Computed values

Calculations on a 4-layer stack of WSe2 in AbA BcB CbC AcA stacking (sites lettered from the bottom, anions in capitals) with optB86b-vdW (remark: not checked against measurements) yield an interlayer spacing between layers 1 and 2 from the bottom (nearest atomic planes) of 3.198 Å, an interlayer spacing between layers 2 and 3 from the bottom (nearest atomic planes) of 3.189 Å and an interlayer spacing between layers 3 and 4 from the bottom (nearest atomic planes) of 3.198 Å.